DFT results

1. NbRhCo2 in P4/mmm: DFT-HSE06 heat of formation 0.00 eV/atom
2. Cu₂MnSbS₄ in I4̄2m: DFT (LDA) calculated energy band gap 0.00 eV
3. GaAl₃N₃P in Amm2, -1% uniaxial deformation along [010]: mBEEF mean atomic volume 12.5 Å³/atom
4. MoSiC₂ in Pmn2₁: DFT-PBEsol near-Fermi-level density of states (DOS, window half-width ≈ 0.2 eV) 0.571 states/eV per atom
5. PdAuSn₄ in P4/mmm: OFR2 calculated energy band gap 0.00 eV
6. CaIn4Bi2 in C2/m: DFT-r2SCAN heat of formation -0.21 eV/atom
7. BaMgSe₂O₆ in R3̄: DFT-r2SCAN mean atomic volume 14.9 Å³/atom
8. Mg₄Al in Immm: DFT-PBEsol near-Fermi-level density of states (DOS, window half-width ≈ 0.2 eV) 0.403 states/eV per atom, Voigt–Reuss–Hill shear modulus 24.53 GPa, Young's modulus E in the Hill approximation 61.95 GPa, VRH Poisson's ratio 0.263, isotropic aggregate VP 6.243 km s⁻¹, transverse sound velocity vt of the polycrystalline aggregate 3.543 km s⁻¹
9. Si₃C in R3m, at a pressure of 2.5 GPa: r2SCAN+rVV10 near-Fermi-level density of states (DOS, window half-width ≈ 0.2 eV) 0.165 states/eV per atom, ⟨vF⟩ 6.852 10⁵ m/s
10. SrMg2PAs in P3m1: DFT-PBEsol static dielectric constant κ 14.7
11. Cd₄ZnSe₂Te₃ in Imm2: r2SCAN+rVV10 reciprocal of the direction-averaged inverse hole effective mass 0.238 m0
12. Cd4SiGeO8 in F-43m: DFT (LDA) (remark: doubtful: it includes the strain energy of another functional's geometry) heat of formation -1.80 eV/atom
13. NaLi₂BN₂ in I4/mmm: DFT-PBEsol heat of formation -0.79 eV/atom
14. WPt₂Cu in P4/mmm, under biaxial strain of -0.75% in the (100) plane: DFT-HSE06 mean atomic volume 14.2 Å³/atom
15. ScMg₂ in Cmcm: DFT-HSE06 lowest optical phonon frequency at Γ (imaginary shown as negative) 121.3 cm⁻¹
16. Mg₃Cd₂HgTe₆ in P3m1: DFT-PBEsol calculated energy band gap 0.58 eV
17. Ag₂FeSnS₄ in Fmm2: DFT-PBEsol largest atomic spin magnetic moment 2.995 Bohr magnetons
18. Sc2AlN3 in Immm: DFT-PBEsol calculated Eg^dir 1.536 eV
19. Sn5S2Se2Te in R3m, on the lattice of Pb5S2Se2Te: DFT-HSE06 calculated Eg^dir 0.330 eV
20. LaInCu₂O₄ in P3̄m1, lattice fixed to that of LaYCu₂O₄: evGW0@PBEsol calculated energy band gap 1.40 eV
21. SrPtAs in I4₁md: DFT-PBEsol c-axis electron-phonon resistivity at 300 K 45.65 uOhm cm, mean free path of electrons at 300 K 5.229 nm
22. RbLiMgSe₂ in I4̄m2: DFT-HSE06 mean atomic volume 26.4 Å³/atom
23. K₃ZnF₆ in P1̄: DFT-PBEsol lowest optical phonon frequency at Γ (imaginary shown as negative) 46.13 cm⁻¹
24. Ta₅Mo in P4/mmm: DFT-PBEsol (remark: without LO-TO splitting) highest Γ-point phonon frequency 211 cm⁻¹
25. NbAu2 in P6/mmm, at 12 GPa: DFT-r2SCAN volumetric change -5.208 %
26. Cu2B2S3Se in C2, +1% biaxial strain in the (001) plane: DFT-r2SCAN (remark: without LO-TO splitting) highest Γ-point phonon frequency 630 cm⁻¹
27. Ba₂LaNbO₆ in C2/m, under uniaxial strain of +2% in the [100] direction, other dimensions fixed: PET-MAD-S 1.6 (machine-learned potential) (remark: without LO-TO splitting) highest Γ-point phonon frequency 731 cm⁻¹
28. ordered Rb₀.₅Li₀.₅Cl in P4/nmm: DFT-PBEsol lowest optical phonon frequency at Γ (imaginary shown as negative) 38.55 cm⁻¹, average high-frequency dielectric constant 2.622, directionally averaged long-wavelength refractive index 1.619, optical birefringence (extraordinary minus ordinary) -0.019
29. SrCa3Ru4P4 in I4mm: DFT-r2SCAN heat of formation -0.93 eV/atom
30. HfW₄VN₆ in P3m1: TPSS (remark: not the ground state; doubtful: it includes the strain energy of another functional's geometry) heat of formation -0.35 eV/atom
31. Sc₃AlSi₂ in Immm: SevenNet-0 (machine-learned potential) Voigt–Reuss–Hill shear modulus 34.81 GPa, Young's modulus E in the Hill approximation 92.23 GPa, VRH Poisson's ratio 0.325, isotropic aggregate VP 6.489 km s⁻¹, transverse sound velocity vt of the polycrystalline aggregate 3.304 km s⁻¹, Debye temperature from elastic constants 413.6 K
32. Ti4InSiN2 in P-6m2: r2SCAN+SOC near-Fermi-level density of states (DOS, window half-width ≈ 0.2 eV) 0.506 states/eV per atom